Computed values

Q: What does hybrid DFT (HSE06) give for orthorhombic Cd$_3$PbSSe$_3$ (space group Pmm2)?
A: The calculated widest gap near the Fermi level is 1.562 eV and the calculated gap between filled and empty levels is 1.562 eV.

Q: What does HISS give for vanadium replacing Mo in orthorhombic AsMoP$_3$Ta$_3$ (space group Amm2) (16.7% V doping)?
A: The density of states within about 0.4 eV of the Fermi level is 0.248 states/eV per atom.

Q: What does DFT (r2SCAN) give for monoclinic CdSb$_5$Si$_2$Ti$_4$ (space group Cm) (long dopant–dopant distance)?
A: The density of states within about 0.4 eV of the Fermi level is 0.541 states/eV per atom.

Task: estimate the HISS result for monoclinic AlCu$_5$Ni$_2$Pt$_2$ (space group C2).
Answer: density of states within about 0.2 eV of the Fermi level 0.280 states/eV per atom